First-principles data

| crystal | system | method | remark | ΔE of reaction with adsorbates at infinite separation [eV] |
|---|---|---|---|---|
| the reaction MoF2* → MoF* + F* on Mo(110) precovered with 6.2 I per nm² | 1.12 nm² cell | optB88-vdW//rev-vdW-DF2 | this method puts whole depositions too far uphill | -0.17 |
| conversion of the ring species cyclo[CH(CH2CH3)CH2CH2CH2CH2CH2]* to cyclo[C(CH2CH3)CH2CH2CH2CH2CH2]* with release of H* onto Ru(0001) | - | RPBE//rev-vdW-DF2 | not checked against measurements | 0.65 |